Simulation summary

Compound & System & Theory & Remark & Result \\
\hline
a 4-atom Al cluster on a free monolayer of MoS2, with one top S in 16 missing & lowest form found, unreacted with the surface & rev-vdW-DF2 & the same calculation in r2SCAN+rVV10 missed its lab check; each separated part has a vacancy of its own & binding energy per atom relative to isolated adatoms (positive = bound) 0.19 eV; E_(N−1) + E$_{1}$ − E$_{N}$ (adsorbed clusters and isolated adatom) 0.16 eV; energy required to break up into separate 2- and 2-atom clusters on the surface -0.35 eV \\
a 4-atom Rh cluster on bare TiN(100) & lowest form found, unreacted with the surface & r2SCAN+rVV10 & this method missed its lab check & binding energy per atom relative to isolated adatoms (positive = bound) 0.58 eV; E_(N−1) + E$_{1}$ − E$_{N}$ (adsorbed clusters and isolated adatom) 0.86 eV; energy per metal atom referenced to the bulk phase of the metal 1.44 eV; E$_{bind}$ per atom, free-atom reference (positive = stable) 4.35 eV; energy required to break up into separate 2- and 2-atom clusters on the surface 1.00 eV \\
Pt3/Ta(110) & lowest form found, unreacted with the surface & r2SCAN+rVV10 & this method missed its lab check & binding energy per atom relative to isolated adatoms (positive = bound) -0.05 eV; E_(N−1) + E$_{1}$ − E$_{N}$ (adsorbed clusters and isolated adatom) -0.03 eV; energy per metal atom referenced to the bulk phase of the metal -1.41 eV; E$_{bind}$ per atom, free-atom reference (positive = stable) 7.52 eV \\
Rh4/Cu(111) & lowest form found, unreacted with the surface & RPBE & the same calculation in r2SCAN+rVV10 missed its lab check & binding energy per atom relative to isolated adatoms (positive = bound) 0.84 eV; E_(N−1) + E$_{1}$ − E$_{N}$ (adsorbed clusters and isolated adatom) 1.28 eV; energy per metal atom referenced to the bulk phase of the metal 1.16 eV; E$_{bind}$ per atom, free-atom reference (positive = stable) 3.82 eV; energy required to break up into separate 2- and 2-atom clusters on the surface 1.57 eV \\
Mn4/W(110) & lowest form found, unreacted with the surface & RPBE & the same calculation in r2SCAN+rVV10 missed its lab check & binding energy per atom relative to isolated adatoms (positive = bound) 0.18 eV; E_(N−1) + E$_{1}$ − E$_{N}$ (adsorbed clusters and isolated adatom) 0.27 eV; E$_{bind}$ per atom, free-atom reference (positive = stable) 3.23 eV; energy required to break up into separate 2- and 2-atom clusters on the surface 0.34 eV \\
a 2-atom In cluster on α-cristobalite SiO2(101) with 4.9 F per nm² & lowest form found, unreacted with the surface & r2SCAN+rVV10 & this method missed its lab check & binding energy per atom relative to isolated adatoms (positive = bound) 0.60 eV; E_(N−1) + E$_{1}$ − E$_{N}$ (adsorbed clusters and isolated adatom) 1.19 eV; E$_{bind}$ per atom, free-atom reference (positive = stable) 0.89 eV \\
Pt_3 on α-Al$_{2}$O$_{3}$(0001) with 15.3 μ-OH per nm² (hydroxylated surface) & lowest form found, unreacted with the surface & rev-vdW-DF2 & the same calculation in r2SCAN+rVV10 missed its lab check; the program warned about an electronic state & binding energy per atom relative to isolated adatoms (positive = bound) 1.24 eV; E_(N−1) + E$_{1}$ − E$_{N}$ (adsorbed clusters and isolated adatom) 2.09 eV; energy per metal atom referenced to the bulk phase of the metal 2.63 eV; E$_{bind}$ per atom, free-atom reference (positive = stable) 3.27 eV \\
Pt_5 on monolayer h-BN & lowest form found, unreacted with the surface & r2SCAN+rVV10 & this method missed its lab check & binding energy per atom relative to isolated adatoms (positive = bound) 1.86 eV; E_(N−1) + E$_{1}$ − E$_{N}$ (adsorbed clusters and isolated adatom) 2.35 eV; energy per metal atom referenced to the bulk phase of the metal 2.55 eV; E$_{bind}$ per atom, free-atom reference (positive = stable) 3.56 eV; energy required to break up into separate 3- and 2-atom clusters on the surface 3.36 eV \\
Al6/Co(0001) & lowest form found, unreacted with the surface & r2SCAN+rVV10 & this method missed its lab check; a larger cell may hold a lower, longer shape & binding energy per atom relative to isolated adatoms (positive = bound) 0.27 eV; energy per metal atom referenced to the bulk phase of the metal -0.46 eV; E$_{bind}$ per atom, free-atom reference (positive = stable) 4.19 eV; energy required to break up into separate 4- and 2-atom clusters on the surface 0.93 eV; energy required to break up into separate 3- and 3-atom clusters on the surface 0.55 eV \\
a 2-atom Sb cluster on monolayer WS2 & lowest form found, unreacted with the surface & r2SCAN+rVV10 & this method missed its lab check & binding energy per atom relative to isolated adatoms (positive = bound) 1.34 eV; E_(N−1) + E$_{1}$ − E$_{N}$ (adsorbed clusters and isolated adatom) 2.68 eV; E$_{bind}$ per atom, free-atom reference (positive = stable) 1.58 eV \\
a 2-atom Ni cluster on bare θ-TaN(0001), ending in Ta & lowest form found, unreacted with the surface & GGA-PBEsol & the same calculation in r2SCAN+rVV10 missed its lab check & binding energy per atom relative to isolated adatoms (positive = bound) 0.02 eV; E_(N−1) + E$_{1}$ − E$_{N}$ (adsorbed clusters and isolated adatom) 0.03 eV; energy per metal atom referenced to the bulk phase of the metal -0.21 eV; E$_{bind}$ per atom, free-atom reference (positive = stable) 5.67 eV \\
Ti2/Ru(0001) & lowest form found, unreacted with the surface & RPBE & the same calculation in r2SCAN+rVV10 missed its lab check & binding energy per atom relative to isolated adatoms (positive = bound) -0.05 eV; E_(N−1) + E$_{1}$ − E$_{N}$ (adsorbed clusters and isolated adatom) -0.10 eV; energy per metal atom referenced to the bulk phase of the metal -0.75 eV; E$_{bind}$ per atom, free-atom reference (positive = stable) 5.56 eV \\
Cu_5 cluster on β-Si$_{3}$N$_{4}$(10-10) with 4.5 NH$_{2}$ and 4.5 NH groups per nm² & lowest form found, unreacted with the surface & rev-vdW-DF2 & the same calculation in r2SCAN+rVV10 missed its lab check; may include a change of the surface itself & binding energy per atom relative to isolated adatoms (positive = bound) 1.21 eV \\
Mo_2 on H-terminated Si(100)-(2×1), one H per dimer atom & lowest form found, including any reaction with the surface & r2SCAN+rVV10 & this method missed its lab check; an atom lies within the surface; it reacts with the surface, and a lower structure may well be missing & binding energy per atom relative to isolated adatoms (positive = bound) 0.47 eV \\
supported Ir_5 cluster on bare GaN(10-10) & lowest form found, unreacted with the surface & GGA-PBEsol & the same calculation in r2SCAN+rVV10 missed its lab check; a larger cell may hold a lower, longer shape & binding energy per atom relative to isolated adatoms (positive = bound) 1.86 eV; E_(N−1) + E$_{1}$ − E$_{N}$ (adsorbed clusters and isolated adatom) 2.60 eV; energy per metal atom referenced to the bulk phase of the metal 2.31 eV; E$_{bind}$ per atom, free-atom reference (positive = stable) 6.07 eV; energy required to break up into separate 3- and 2-atom clusters on the surface 2.13 eV \\
supported Ru_3 cluster on bare AlN(10-10) & lowest form found, unreacted with the surface & rev-vdW-DF2 & the same calculation in r2SCAN+rVV10 missed its lab check; the flat form isn't level & binding energy per atom relative to isolated adatoms (positive = bound) 0.91 eV; E_(N−1) + E$_{1}$ − E$_{N}$ (adsorbed clusters and isolated adatom) 0.87 eV; energy per metal atom referenced to the bulk phase of the metal 2.68 eV; E$_{bind}$ per atom, free-atom reference (positive = stable) 4.48 eV \\
2-atom Pt cluster on bare NiSi(010), in the setting Pnma, whose b is the shortest axis & lowest form found, including any reaction with the surface & r2SCAN+rVV10 & this method missed its lab check; may include a change of the surface itself; it reacts with the surface, and a lower structure may well be missing; the thin slab distorts; the surface is metastable, as it has a lower form & binding energy per atom relative to isolated adatoms (positive = bound) 0.06 eV; energy per metal atom referenced to the bulk phase of the metal -1.06 eV; E$_{bind}$ per atom, free-atom reference (positive = stable) 7.17 eV \\
Au3/Mo(110) & lowest form found, unreacted with the surface & r2SCAN+rVV10 & this method missed its lab check & binding energy per atom relative to isolated adatoms (positive = bound) 0.06 eV; E_(N−1) + E$_{1}$ − E$_{N}$ (adsorbed clusters and isolated adatom) 0.11 eV; energy per metal atom referenced to the bulk phase of the metal -0.38 eV; E$_{bind}$ per atom, free-atom reference (positive = stable) 4.20 eV \\
Ir3/Ti(0001) & lowest form found, unreacted with the surface & GGA-PBEsol & the same calculation in r2SCAN+rVV10 missed its lab check; includes a change of the slab's own moment; the program warned about an electronic state; the slab's magnetism may be an artefact & binding energy per atom relative to isolated adatoms (positive = bound) -0.08 eV; E_(N−1) + E$_{1}$ − E$_{N}$ (adsorbed clusters and isolated adatom) -0.01 eV; energy per metal atom referenced to the bulk phase of the metal -0.78 eV; E$_{bind}$ per atom, free-atom reference (positive = stable) 9.16 eV \\